| Formula | Symmetry | System | Method | Remark | Result |
|---|---|---|---|---|---|
| amorphous-phase Ir36Ta54N10 | - | melt-quenched | r²SCAN on PBEsol geometries | not fully relaxed; a learned potential made the glass | rough share of the projected density of states at the Fermi level (on Ir) 34 %; rough share of the projected density of states at the Fermi level (on Ta) 64 %; rough share of the projected density of states at the Fermi level (on N) 1 % |
| AlY | Cmcm, No. 63 | atomic site-swapping disorder, long-range order parameter 0.75, where 1 is ordered and 0 random | r²SCAN on PBEsol geometries | even the perfect host changes shape in PBEsol, so it may not keep this structure; the lattice partly rebuilt itself on relaxing; a cell changed shape, which a film might not allow | rough share of the projected density of states at the Fermi level (on Y) 92 %; rough share of the projected density of states at the Fermi level (on Al) 8 % |
| nickel disilicide (NiSi2) | Fm-3m, No. 225 | random substitution of nickel by platinum, 12.1 per 100 lattice sites, or 36% of the Ni sites | r²SCAN on PBEsol geometries | - | rough share of the projected density of states at the Fermi level (on Ni) 47 %; rough share of the projected density of states at the Fermi level (on Si) 38 %; rough share of the projected density of states at the Fermi level (on Pt) 15 % |
| amorphous Ti45B30N25 | - | melt-quenched | r²SCAN on PBEsol geometries | some light atoms bonded to each other; a learned potential made the glass | rough share of the projected density of states at the Fermi level (on Ti) 89 %; rough share of the projected density of states at the Fermi level (on B) 6 %; rough share of the projected density of states at the Fermi level (on N) 5 % |
| amorphous-phase Ti60B15N25 | - | melt-quenched | r²SCAN on PBEsol geometries | some light atoms bonded to each other; a learned potential made the glass | rough share of the projected density of states at the Fermi level (on Ti) 95 %; rough share of the projected density of states at the Fermi level (on B) 2 %; rough share of the projected density of states at the Fermi level (on N) 3 % |
| scandium trialuminide (Al3Sc) | Pm-3m, No. 221 | random substitution of scandium by tantalum, 2.9 per 100 lattice sites, or 12% of the Sc sites | r²SCAN on PBEsol geometries | - | rough share of the projected density of states at the Fermi level (on Sc) 57 %; rough share of the projected density of states at the Fermi level (on Al) 29 %; rough share of the projected density of states at the Fermi level (on Ta) 14 % |